{"compound": "h-BN", "space_group": "No. 194", "system": "nearest-neighbor O(N)–O(N) pair, at the measured lattice, charge -1, spin 1/2, about C1 symmetry, nucleus: B with 1 O at 1.40 Å and 2 N at 1.46 to 1.50 Å, 2.14 Å from the atom with the most spin", "method": "DD-PBE0 on HSE06 geometries", "a_iso(¹¹B) [MHz]": 4.88, "¹¹B anisotropic hyperfine constant b (A∥ = a + 2b) [MHz]": 6.80, "C_Q(¹¹B) [MHz]": 3.34, "net unpaired spin inside the atomic Voronoi polyhedron [electrons]": 0.110}